Q: What does r²SCAN+D3(BJ)-ATM give for the (100) surface of orthorhombic BaRu2O6 [Pbam] (12.0 Å thick layer)?
A: The density of states within about 0.2 eV of the Fermi level is 0.552 states/eV per atom.

Q: What does r2SCAN meta-GGA give for the (101) surface of tetragonal Ta5Rh4Pt [P4/mmm] (8.4 Å thick layer)?
A: The surface energy is 2.77 J/m².

Q: What does HSE06 hybrid DFT give for the (110) surface of tetragonal Ba2Se3 [I41md] (12.8 Å thick layer)?
A: The calculated band gap is 2.05 eV.

Task: estimate the DSH result for Se on the Ta site (Se(Ta)) in M-type GdTaO4 (1 in every 4 substituted) (remark: doubtful).
Answer: calculated widest gap near the Fermi level 3.137 eV

Task: estimate the MACE-MPA-0 (machine-learned potential) result for vanadium on the Ta site in gamma′-TaCo3 (1 in every 8 substituted).
Answer: substitution energy 0.46 eV

Q: What does vdW-DF give for a 2D slab of monoclinic Ta2NbMo2S10 [Cm] (number of layers: 2)?
A: The density of states within about 0.2 eV of the Fermi level is 0.434 states/eV per atom.

Q: What does r2SCAN meta-GGA give for a neutral W-on-Ti antisite (W(Ti)) in rhombohedral TiW6 [R-3m] (28-atom host supercell)?
A: The mean outward shift of the defect site's first shell of neighbours is -0.012 Å and the largest shift of a host atom is 0.015 Å.

Task: estimate the PET-MAD-S 1.6 (machine-learned potential) result for tetragonal Ta3Mo2 [I4/mmm].
Answer: shear modulus (Hill average) 79.15 GPa, Young's modulus (Hill average) 206.4 GPa, elastic constant C11 297.0 GPa, elastic constant C12 115.2 GPa, elastic constant C13 117.0 GPa and elastic constant C33 284.9 GPa

Q: What does r2SCAN meta-GGA give for the (001) surface of monoclinic Zr2NiCu [P21/m] (5.9 Å thick layer)?
A: The density of states within about 0.2 eV of the Fermi level is 1.010 states/eV per atom.

Task: estimate the HSE06 hybrid DFT result for Ta on the Ti site (Ta(Ti)) (next to 8 Ir and 4 Ti) in monoclinic Ti5MnIr6 [P2/m] (1 in every 10 substituted) (remark: not the ground state; doubtful: it includes the strain energy of another functional's geometry).
Answer: substitution energy 0.77 eV

Q: What does PBEsol+DMFT give for Mn on the Cu site (Mn(Cu)) in stannite Cu2CdSnSe4 (Mn doping level: 25%)?
A: The largest lasting moment of a d shell in the paramagnet is 4.784 μB and the largest instantaneous moment of a d shell is 4.808 μB.

Q: What does DFT (PBEsol) give for Lu on the In site (Lu(In)) in CuAl2-type AgIn2 (1 in every 16 substituted)?
A: The density of states within about 0.4 eV of the Fermi level is 0.383 states/eV per atom.